Experimentally, ZnS (sphalerite, F-43m) has a band gap of 3.8 eV (p-type). At the r2SCAN level, ZnS (P3m1) (+2% biaxial strain in the (10-10) plane, other dimensions held) shows a calculated lowest direct band-gap energy E_dir of 2.480 eV. According to PBEsol, AgCuAl2S4 (I-42m) (at 10 GPa) has a calculated lowest direct band-gap energy E_dir of 1.735 eV.